Compound  Case  Method  Remark  ⟨E_onset⟩ of the O K edge (mean of 32 sites, σ_abs = 0.25 Mb, broadening 1 eV, aligned to exp. ZnO peak) [eV]  min E_onset of the O K edge (32 sites, σ_abs = 0.25 Mb, broadening 1 eV, aligned to exp. ZnO peak) [eV]  Maximum O K-edge absorption onset over 32 sites (cross-section threshold 0.25 Mb, 1 eV broadening, calibrated to the measured ZnO peak) [eV]  1σ dispersion in the onset position of the oxygen K absorption edge over 32 sites [eV]  Average O K-edge NEXAFS onset energy (6 sites each bonded to 2 Ga and 1 Zn, 0.25 Mb cross-section criterion, 1 eV broadening, aligned using the experimental ZnO peak) [eV]  Average O K-edge NEXAFS onset energy (3 sites each bonded to 1 Ga and 2 Zn, 0.25 Mb cross-section criterion, 1 eV broadening, aligned using the experimental ZnO peak) [eV]
amorphous phase of InGaZnO4 (3 K/ps quench)  random O atom, defect-free  r²SCAN with half a core hole  such values missed their lab check; a learned potential made the glass  532.20  531.06  533.64  0.57  532.76  532.24